Ba6SrI14 (21-34) (R-3) was studied in DFT-r2SCAN, where its surface energy γ equals 0.2 J m-2.

Within DFT-r2SCAN, MnFe3PtB4 (112) (P4_2mc) is found to have a surface energy γ of 1.9 J m-2.

The (010) surface of Zr3O4NF (Amm2) was studied in DFT-r2SCAN, where its surface energy γ equals 0.7 J m-2.

Within DFT-r2SCAN, Ti2Fe2C (311) (Fd-3m) is found to have a surface energy γ of 2.5 J m-2.

Within DFT-r2SCAN, Li2YMn2Zr2N6H (20-1) (Cm) is found to have a surface energy γ of 0.8 J m-2.

The (110) surface of Ba2LaRuNb4O15 (P4/mbm) was studied in DFT-r2SCAN, where its surface energy γ equals 1.1 J m-2.

Within DFT-r2SCAN, the (100) surface of Zr4Ru (I4/m) is found to have a surface energy γ of 1.8 J m-2.

Within DFT-r2SCAN, ZrMn2Pd3 (0001) (P-3m1) is found to have a surface energy γ of 1.6 J m-2.

Rb2HfW3O12 (11-20) (R-3m) was studied in r2SCAN+rVV10, where its surface energy γ equals 0.9 J m-2.

K2Na2CdSbAs (10-11) (R3m) was studied in DFT-r2SCAN (remark: may be polar), where its surface energy γ equals 0.3 J m-2.

Ti3Mo13 (010) (Amm2) was studied in DFT-r2SCAN, where its surface energy γ equals 2.9 J m-2.

Within r2SCAN+U, the (11-20) surface of La3Cu2InO9 (P-3c1) is found to have a surface energy γ of 1.1 J m-2.